Calculated properties

wurtzite AlN containing 16.7 at.% indium relative to total cations, (0001) film, in-plane biaxial strain -1%, a single quasi-random Al40In8N48 configuration, best (lowest) unconstrained path found for reversing P in 48 f.u.
functional: HSE06 on r2SCAN+rVV10 geometries
theoretical band gap (at the transition state): 4.01 eV

(Mg, Ta) co-doped anatase TiO2 (2 Mg_Ti + 4 Ta_Ti in 12 f.u.), most stable configuration found, cell and ions fully relaxed, P-1 symmetry
functional: r2SCAN+rVV10
remark: not checked against measurements
min(a, b, c): 3.821 Å
second-largest lattice parameter: 3.823 Å
lattice constant along the longest crystallographic axis: 9.779 Å
volume per f.u.: 35.71 Å^3
maximum deviation of the atoms from their ideal crystallographic positions: 0.12 Å

Al (space group Fm-3m, #225), isolated [110] wire in vacuum, 1.98 nm in diameter,, 55 atoms/cell
functional: RPBE on rescaled r2SCAN geometries
N(EF): 0.490 states/(eV atom)

OsHfGe (space group P-62m, #189), crystal structure from r2SCAN
functional: hybrid DFT (HSE06)
ballistic conductance per unit area across the (0001) plane: 0.746 ×10¹⁵ S/m²
ballistic conductance per unit area across the (10-10) plane: 0.211 ×10¹⁵ S/m²
ballistic conductance per unit area across the (11-20) plane: 0.210 ×10¹⁵ S/m²
ballistic conductance per unit area across the (10-11) plane: 0.647 ×10¹⁵ S/m²